DFT results

Compound; Symmetry; Theory; Magnetic moment per atom [μ_B/atom]
NiRh2Sb3; #11; r²SCAN+rVV10; 0.00
LaGa3O6; Pna21; r²SCAN+rVV10; 0.00